Compound; Symmetry; Theory; Lowest zone-center optical phonon frequency (negative if imaginary) [cm-1]
LaBiCu2O4; P-3m1; SevenNet-l3i5 (machine-learned potential); 21.88